CaLaHfB3N6 (P-1)
functional: r2SCAN+rVV10
modulus of rigidity: 62 GPa
E: 160 GPa

NiCrO4 (Cmcm)
functional: r2SCAN+U
site magnetic moment (max.): 1.67 Bohr magnetons
μ0M: 0.00 T
lowest energy among non-FM spin configurations, referenced to FM: -6 meV per magnetic atom